wurtzite MgTe (space group P63mc) (-3.6% biaxial strain in the (0001) plane) was studied in rSCAN, where its calculated band gap E_g equals 3.04 eV. In experiments on unstrained MgTe (β, wurtzite, P63mc), the band gap is 3.49 eV (direct).

Within DFT (PBEsol), a sheet of HfSSe (-1% biaxial strain in its plane) is found to have an average nearest-neighbor distance of 2.561 angstrom, an out-of-plane distance between the outermost atoms of 3.043 angstrom, a minimum first-shell coordination distance d_min of S of 2.516 angstrom and a longest S–X distance (X = first-shell neighbor) of 2.516 angstrom.

Fe₆CoPt (space group P4/mmm, No. 123) (+3% biaxial strain in the (001) plane) was studied in DFT (PBE), where its magnetic moment equals 2.27 μB per atom.

Within PET-OMat-S (machine-learned potential), TaMoC₂ (space group P4/mmm, No. 123) is found to have an elastic tensor component C44 of 123.6 GPa, a Poisson's ratio ν_H in the Hill approximation of 0.285, a polycrystalline longitudinal sound velocity of 6.841 km/s, an aggregate shear-wave velocity V_S of 3.750 km/s and a θ_D^el of 562.5 K.

Within DFT (r2SCAN), SnSi₂O₆ (space group C222, No. 21) is found to have a formation enthalpy of -2.49 eV/atom.

Within DFT (PBEsol), CsCrP2Se7 (space group C2) (+1% uniaxial strain along [100], other dimensions held) is found to have a maximum local spin moment of 2.874 μ_B.

Within DFT (PBE), PtGe (space group Pm-3m, No. 221) is found to have a density of states within about 0.2 eV of the Fermi energy of 0.501 states/eV per atom, an average Fermi velocity of 7.624 10⁵ m/s, a G_VRH of 7.72 GPa, a Hill Young's modulus E_H of 22.75 GPa, an elastic tensor component C11 of 160.3 GPa and an elastic tensor component C12 of 131.9 GPa.

Within DFT (r2SCAN), KSnO₃ (space group P4mm, No. 99) (+3.6% shear strain between [100] and [001]) is found to have a calculated band gap E_g of 0.00 eV.

ordered Sn₀.₁₂₅Si₀.₈₇₅ (space group P-43m, No. 215) (on the lattice of GeSi7) was studied in DFT (r2SCAN), where its calculated smallest valence-to-conduction band gap at the same k-point equals 0.268 eV.

Within SCAN, Fe₃AlH (space group Pm-3m, No. 221) (spins ferromagnetic) (remark: doubtful: it includes the strain energy of another functional's geometry) is found to have a formation enthalpy of -0.20 eV/atom.

Within DFT (PBEsol), Li4YNbN4 (space group P2/m) (remark: doubtful) is found to have a CBM effective mass of 0.58 m_0.

ordered Sn₀.₅Si₀.₅O₂ (space group P2, No. 3) was studied in DFT (PBE), where its direction-averaged optical dielectric constant equals 2.983 and its orientationally averaged refractive index in the long-wavelength limit equals 1.727.